crystal  symmetry  system  method  result
ordered Ba0.5Ca0.5Al2Se2Te2  C222, #21  +1.5% uniaxial strain parallel to [010]  r²SCAN  longest distance from Al to its first shell of neighbours 2.657 Å; mean transverse strain -0.304 %
ordered In0.5Al0.5P0.5Sb0.5  P2_1/m, #11  under biaxial strain of -1% in the (001) plane  r²SCAN  longest distance from Al to its first shell of neighbours 2.517 Å; strain normal to the (001) plane 0.645 %
In5AlP5Sb  Pmm2, #25  -  r²SCAN  longest distance from Al to its first shell of neighbours 2.428 Å
Pd7Al3  C2/m, #12  under biaxial strain of -2.4% in the (010) plane  r²SCAN  longest distance from Al to its first shell of neighbours 3.091 Å; strain normal to the (010) plane 2.776 %